Simulation summary

* ordered Zr₂Se₀.₇₅S₀.₂₅ (space group #44): DFT-r2SCAN enthalpy of mixing ΔH_mix from the P63/mmc end members Zr₂S and Zr₂Se 6.204 meV/atom